crystal & functional & remark & result \\
\hline
Mg(10-11) on top of YF3(010) & r2SCAN+rVV10 & this method failed a lab check: work of separation & interfacial work of separation 0.328 J/m² \\
P63mc Ru7B3(11-20) on Pmc21 ScAlN2(010) [wurtzite (10-10)] & r2SCAN+rVV10 & - & shortest distance across the interface 1.45 Å; interface dipole (ID) 2.18 eV \\
junction between In0.25Al0.1875Ga0.5625As and AlxGa1−xAs (x = 0.25) grown on GaAs(001) & HSE06+SOC & - & ΔE_c (Al0.25Ga0.75As relative to In0.25Al0.1875Ga0.5625As) 0.217 eV; ΔE_v (In0.25Al0.1875Ga0.5625As relative to Al0.25Ga0.75As) 0.142 eV; calculated band gap of In0.25Al0.1875Ga0.5625As 1.26 eV; calculated band gap of Al0.25Ga0.75As 1.62 eV \\
ErNiSb(110) covered by MgF2(100) & r2SCAN+rVV10 with HSE06 band edges & 4f levels left out & ΔE_v (MgF2 relative to ErNiSb) -7.62 eV; ΔE_c (MgF2 relative to ErNiSb) 1.61 eV \\
2D heterostructure MoxW1−xSe2 (x = 0.75)/HfS2 & r2SCAN+rVV10 with HSE06 band edges & this method failed a lab check: barrier for holes & ΔE_v (HfS2 relative to Mo0.75W0.25Se2) -1.32 eV \\
SnO2(110) covered by Sc2O2S(0001) & r2SCAN+rVV10 with HSE06 band edges & - & ΔE_v (Sc2O2S relative to SnO2) 2.70 eV; ΔE_c (Sc2O2S relative to SnO2) 3.09 eV \\
Si(110) covered by Cs2Se3(010), lattice match 3 & r2SCAN+rVV10 with HSE06 band edges & - & ΔE_v (Cs2Se3 relative to Si) -0.693 eV; ΔE_c (Cs2Se3 relative to Si) -0.170 eV \\
NiSi2(111) on top of RbTmS2(0001) & r2SCAN+rVV10 & this method failed a lab check: work of separation & interfacial work of separation 0.399 J/m² \\
Mo3Si(100) on top of Cu(100) & r2SCAN+rVV10 & - & interfacial work of separation 3.89 J/m²; shortest distance across the interface 2.40 Å; contact potential across the interface 0.0198 eV \\
YVO4(110) covered by YPO4(110), lattice match 2 & r2SCAN+rVV10 with HSE06 band edges & - & ΔE_v (YPO4 relative to YVO4) 0.0291 eV; ΔE_c (YPO4 relative to YVO4) 3.45 eV \\
NbTe2Br2 in bilayer form & r2SCAN+rVV10 & this method failed a lab check: work of separation & work of adhesion 0.242 J/m² \\
F-43m AlP(100) on Cm InGa3N4(010) [wurtzite (11-20)] & r2SCAN+rVV10 with HSE06 band edges & - & ΔE_v (AlP relative to InGa3N4) 0.0111 eV; ΔE_c (AlP relative to InGa3N4) 0.0890 eV \\